Calculated properties

formula & space group & system & functional & remark & result \\
\hline
Al(CH3CH(CH2)CH3)2(CH3) adsorbed on Al-terminated Al3Ta(110) & - & - & detailed balance with unit sticking on r2SCAN+rVV10//rev-vdW-DF2 & the same calculation in rev-vdW-DF2 missed its lab check on binding energies; a bond is so stretched that an adsorbate may be little more than its pieces & log10(k_d/s⁻¹) for desorption at 200 °C 2.6; log10(k_d/s⁻¹) for desorption at 300 °C 5.6; log10(k_d/s⁻¹) for desorption at 400 °C 7.6 \\
the gas-phase ion-pair formation e⁻ + SiCl(OH) → Si(OH)⁺ + Cl⁻ + e⁻ & - & - & ωB97M-V//ωB97X-D3(BJ) & not checked against measurements & reaction threshold energy from thermochemistry at 0 K 7.58 eV \\
a-Al₂O₃ (7.2 OH/nm²) & - & MoCl5 adsorbed on a full inhibitor layer of ethanol (bound by EtOH + OH* → C2H5O* + H2O; 5.4 per nm²), 1.11 nm² cell & transition-state theory on rev-vdW-DF2//r2SCAN+rVV10 & not checked against measurements; one patch of a glass that a learned potential made; the slab has a lower form; with estimated vibrations & log10(k_des/s⁻¹) for molecular desorption at 250 °C 12.6 \\
Pca2_1 HfO₂:(Al,Y) with 6.25% Al and 6.25% Y on the cation sublattice and 3.12% charge-compensating V_O on the O sublattice & - & stress-free, one quasi-random Hf28Al2Y2O62 cell, single domain, axis 1 the long one and 3 along the polarization as counted from fluorite & r2SCAN+rVV10 & not checked against measurements; the polar phase is strongly distorted & stiffness coefficient C44 63 GPa; stiffness coefficient C55 14 GPa; stiffness coefficient C66 74 GPa \\
Σ37 (610)[001] symmetric tilt grain boundary in CsCl-type IrAl & - & - & DFT-PBEsol & not checked against measurements & GB energy 1.242 J/m2 \\
Ta(HI)NI/ε-TaN(101̄1) (N-terminated surface) & - & - & rev-vdW-DF2 & this method missed its lab check; some starts fell apart, so it may be short-lived & formation energy relative to Ta(s), HI(g), NH₃(g) and H₂(g) -3.87 eV \\
reaction chd* → cyclo[CH2CHCHCHCHCH]* + H* on Si-terminated tetragonal WSi2(112) & - & chd: 1,3-cyclohexadiene & optB88-vdW//rev-vdW-DF2 & the same calculation in rev-vdW-DF2 missed its lab check & activation energy from the adsorbed reactant 1.38 eV; E_a,app (from the gas-phase reactant) -0.75 eV \\
gaseous TiF(NH2)⁺ & - & doublet, cation of: amidofluorotitanium & ωB97X-D3(BJ) & - & Ti–F interatomic distance 1.734 Å; Ti–N interatomic distance 1.834 Å; ∠F–Ti–N 124 deg \\
C₂H₄* → 2 CH₂* on Rh(111) & - & - & rev-vdW-DF2 & not checked against measurements & surface reaction energy ΔE, each adsorbate in its own cell 0.23 eV \\
amorphous InGaZnO₄ cooled from the melt at 270 K/ps & - & O atom (bonded to 2 In, 1 Ga and 1 Zn; 2.78 Å from the defect) at interstitial H (charge -1; as H on metal; nearest metals Zn at 1.7 Å, In at 2.0 Å, Zn at 2.1 Å, Ga at 2.7 Å and Ga at 3.4 Å) & DFT-r2SCAN & not checked against measurements; a learned potential made the glass; usually not the lowest form at this charge; without the cell's charged background, about 0.2 eV higher per unit of positive charge; with the core hole its sign may differ & initial-state O 1s core-level binding energy shift relative to the O average in the defect-free film 0.57 eV; initial-state chemical shift of the O 1s XPS binding energy from the same atom's defect-free value -0.05 eV \\
diamond cubic Si & Fd-3m & N on Si's site next to interstitial O, charge +1, Cs symmetry, atom: the defect's O, with 2 Si as neighbours & DFT-r2SCAN & - & Si–O–Si bond angle 154 deg \\
SiHOH* on Si-terminated Mo₅Si₃(110) & - & - & rev-vdW-DF2 & - & d_min(Si–Mo), adsorbate Si to surface Mo 2.54 Å; intramolecular O–H bond length of the adsorbed species 0.97 Å; intramolecular O–Si bond length of the adsorbed species 1.67 Å; intramolecular Si–H bond length of the adsorbed species 1.50 Å \\
the gas-phase reaction GaH2Cl → GaH + HCl & - & - & CCSD(T)//PBE0-D3(BJ) & not checked against measurements & ΔH^‡(298 K), single step 222.5 kJ/mol \\
splitting of chemisorbed CH₃CH₂CH₂CH₂ into adsorbed CH₃CH₂CH₂CH and a hydrogen adatom on Si-terminated C54-type TiSi₂(111) & - & - & harmonic transition-state theory on RPBE//rev-vdW-DF2 & - & log10 k_fwd (s⁻¹) at 200 °C 4.5; log10 k_fwd (s⁻¹) at 300 °C 6.0; log10 k_fwd (s⁻¹) at 400 °C 7.0; log10 k_b (s⁻¹ per site, unit coverages) at 300 °C 11.4 \\
SiO₂ (amorphous, dried, strained and exposed Si, free OH: 1.4/nm²) & - & intact adsorbed BuOH, coverage 0.69 per nm² & r2SCAN on r2SCAN+rVV10 geometries & one small patch, and a learned potential made the glass; the surface is metastable, as it has a lower form & vacuum level (VL) shift due to the adsorbate, referenced to the adsorbate-free surface -0.92 eV \\
wurtzite Al0.67Sc0.33N with Ti on 2.08% of the cation sites and C on 2.08% of the anion sites & - & stress-free, one quasi-random Al31Sc16TiCN47 cell, lowest unconstrained path found for polarization reversal in 48 formula units & DFT-r2SCAN & not checked against measurements & switching barrier E_b 57.7 meV per formula unit \\
R-type WS₂ homobilayer midway between the AbA BcB and AbA CaC registries & - & at +2% biaxial strain, sites lettered from the bottom, anions in capitals & HSE06-D3(BJ) on r2SCAN+rVV10 geometries & not checked against measurements; sensitive to the layer spacing, which this method didn't relax & energy relative to AbA BcB stacking 26.62 meV per unit cell \\
gas-phase dissociation IrCp(N2) → IrCp + N2 & - & - & r2SCAN-D4//ωB97X-D3(BJ) & not checked against measurements & bond strength (BDE, 0 K) 1.86 eV \\
CHOH* decomposition to CH* + OH* on an Si-terminated PtSi(011) slab with axes labelled so that b < a < c & - & - & optB88-vdW//rev-vdW-DF2 & not checked against measurements; the surface itself rearranges & surface reaction energy ΔE, each adsorbate in its own cell -1.04 eV \\
reaction Ru(dmpd)* + O* → Ru(CH3C(CH2)CHC(CH2)CH2)* + OH* on Ru(10-15) & - & dmpd: 2,4-dimethylpentadienyl & harmonic transition-state theory on rev-vdW-DF2 & this method missed its lab check on barriers & log10(k_f/s⁻¹) at 200 °C, per site at unit coverages -4.3; log10(k_f/s⁻¹) at 300 °C, per site at unit coverages -1.3; log10(k_f/s⁻¹) at 400 °C, per site at unit coverages 0.8; log10 k_b (s⁻¹ per site, unit coverages) at 300 °C 0.1 \\
gas-phase reaction TeH(OH) → TeH + OH & - & - & PBE0-D3(BJ) & not checked against measurements; spin-orbit coupling is treated only roughly & bond dissociation enthalpy (BDE) at 298 K 243.0 kJ/mol; ΔS of reaction at T = 298 K and p = 1 bar 124 J/(mol K) \\
OH⁻ attack on a GeH₃-SnH₃ cluster representing GeSn with Ge–Sn bond rupture in aqueous medium & - & 3 further explicit waters, etchant at 1 mol/L, direct path with no adduct & PBE0-D3(BJ)/SMD//B3LYP-D4 & this method missed its lab check & Gibbs free energy of activation ΔG‡ at 25 °C for the greatest climb from the reactants or any previously reached minimum 102.6 kJ/mol; decadic logarithm of the Eyring–Polanyi rate per bond in s⁻¹ at 25 °C with etchant at 1 mol dm⁻³ -5.2 \\
first transition state (TS1) along the pathway by which HBr breaks the Ti–O bond of Ti(OH)₃-OTi(OH)₃ (a cluster representing TiO₂) in water & - & 3 further explicit waters, etchant at 1 mol/L, its parts already together, a path on which the metal first binds the new group; at this point: Ti-Br forms and H transfer & B3LYP-D4/C-PCM & - & length of the Ti–O bond to the leaving group 1.927 Å; imaginary-mode frequency ν_i (magnitude) 429 1/cm; incipient Ti–Br bond length 2.984 Å; angle between the forming bond and the leaving-group bond 84 deg \\
non-crystalline silicon oxycarbide containing 9 atom % C but no H (simulation cell Si₄₂C₁₀O₆₄) & - & reaction Si-C + NH3 → Si-NH2 + H-C of one molecule with one Si-C bond, at one 1.97 Å bond picked as typical, with the attacked Si bonded to 3 O and 1 C, and the leaving C to 4 Si at angles of 100°, 110° and 111° to the bond, at the transition state & r2SCAN+rVV10 & the glass is a bond-switching model & separation between the Si under attack and the departing C 2.73 Å; distance between the attacked Si and the N of the molecule 1.87 Å; distance between the N of the molecule and the transferred H 1.01 Å; d(C_leaving–H_transferred) 1.98 Å \\